Task: estimate the r2SCAN result for an H atom (neighbours Ga at 1.73 Å (which has 5 O), Ga at 1.92 Å (4 O); nearest O at 2.37 and 2.50 Å) at interstitial H (charge -1; as H on metal; nearest metals Ga at 1.7 Å, Ga at 1.9 Å, Ga at 2.8 Å, Ga at 2.9 Å and In at 3.3 Å) in amorphous In-Ga-Zn-O (In:Ga:Zn = 3:2:1) (remark: such values missed their lab check, which had only other elements; a learned potential made the glass; usually not the lowest form at this charge).
Answer: ²H quadrupole coupling constant C_Q 0.063 MHz and quadrupole asymmetry parameter η 0.06

Q: What does LAK on r2SCAN geometries give for an H atom (neighbours Zn at 1.67 Å (which has 3 O), Zn at 1.73 Å (2 O), Zn at 1.93 Å (3 O); nearest O at 2.52 and 2.67 Å) at interstitial H (charge -1; as H on metal; nearest metals Zn at 1.7 Å, Zn at 1.7 Å, Zn at 1.9 Å, Zn at 3.1 Å and Zn at 3.2 Å) in amorphous In-Zn oxide (In:Zn = 1:5) (remark: such values missed their lab check, which had only other elements; a learned potential made the glass; usually not the lowest form at this charge)?
A: The ²H quadrupole coupling constant C_Q is -0.050 MHz and the quadrupole asymmetry parameter η is 0.39.

Task: estimate the LAK on r2SCAN geometries result for an H atom (of a hydroxyl; nearest O at 0.976 and 1.81 Å; its O has Zn at 1.91 Å (which has 4 O), In at 2.30 Å (6 O)) at interstitial H (charge +1; as a hydroxyl; nearest metals Zn at 2.4 Å, In at 2.6 Å, In at 2.8 Å, In at 2.9 Å and In at 3.0 Å) in amorphous In-Zn-O with In:Zn = 2:1 (remark: such values missed their lab check, which had only other elements; a learned potential made the glass; the structure isn't a minimum in HSE06).
Answer: ²H quadrupole coupling constant C_Q 0.254 MHz and quadrupole asymmetry parameter η 0.09

Task: estimate the r2SCAN result for an H atom (of a hydroxyl; nearest O at 0.979 and 1.86 Å; its O has In at 2.07 Å (which has 6 O), In at 2.17 Å (5 O)) at interstitial H (charge +1; as a hydroxyl; nearest metals In at 2.5 Å, In at 2.5 Å, In at 2.7 Å, Zn at 3.0 Å and In at 3.3 Å) in amorphous In-Ga-Zn-O (In:Ga:Zn = 2:1:2) (remark: such values missed their lab check, which had only other elements; a learned potential made the glass).
Answer: ²H quadrupole coupling constant C_Q 0.248 MHz and quadrupole asymmetry parameter η 0.05

Task: estimate the HSE06 on r2SCAN geometries result for an H atom (neighbours Zn at 1.70 Å (which has 3 O), In at 1.91 Å (5 O), In at 2.18 Å (5 O); nearest O at 2.41 and 2.47 Å) at interstitial H (charge -1; as H on metal; nearest metals Zn at 1.7 Å, In at 1.9 Å, In at 2.2 Å, In at 2.8 Å and In at 3.2 Å) in amorphous In-Ga-Zn-O (In:Ga:Zn = 3:1:2) (remark: such values missed their lab check, which had only other elements; a learned potential made the glass; usually not the lowest form at this charge).
Answer: ²H quadrupole coupling constant C_Q -0.039 MHz and quadrupole asymmetry parameter η 0.87

Q: What does r2SCAN give for an H atom (neighbours In at 1.73 Å (which has 4 O); nearest O at 2.47 and 2.71 Å) at an O vacancy holding one H (charge -1; as H on metal; the missing O was bonded to 2 In and 1 Ga; nearest metals In at 2.0 Å, Ga at 2.2 Å, In at 2.3 Å, In at 3.4 Å and Ga at 3.6 Å) in amorphous In-Ga-Zn-O (In:Ga:Zn = 3:1:1) (remark: such values missed their lab check, which had only other elements; a learned potential made the glass; metals trap two of the electrons, and in HSE06 such forms are almost never as stable as charge +1)?
A: The ²H quadrupole coupling constant C_Q is 0.056 MHz and the quadrupole asymmetry parameter η is 0.10.

Task: estimate the HSE06 on r2SCAN geometries result for an H atom (neighbours In at 1.74 Å (which has 5 O), In at 2.09 Å (5 O); nearest O at 2.40 and 2.43 Å) at interstitial H (charge -1; as H on metal; nearest metals In at 1.7 Å, In at 2.1 Å, In at 2.9 Å, Ga at 3.0 Å and In at 3.6 Å) in amorphous In-Ga oxide (In:Ga = 3:1) (remark: such values missed their lab check, which had only other elements; a learned potential made the glass; usually not the lowest form at this charge; includes a lasting rearrangement of the glass).
Answer: ²H quadrupole coupling constant C_Q 0.073 MHz and quadrupole asymmetry parameter η 0.14

Q: What does LAK on r2SCAN geometries give for an H atom (neighbours Zn at 1.63 Å (which has 3 O), Zn at 1.77 Å (4 O); nearest O at 2.57 and 2.66 Å) at an O vacancy holding two H (charge 0; as two H on metals; the missing O was bonded to 4 Zn; nearest metals Zn at 2.0 Å, Zn at 2.1 Å, Zn at 2.4 Å, Zn at 2.8 Å and Zn at 2.9 Å) in amorphous Ga-Zn-O with Ga:Zn = 1:5 (remark: such values missed their lab check, which had only other elements; a learned potential made the glass; includes a lasting rearrangement of the glass; the sign means little, as η is near 1)?
A: The ²H quadrupole coupling constant C_Q is 0.046 MHz and the quadrupole asymmetry parameter η is 0.88.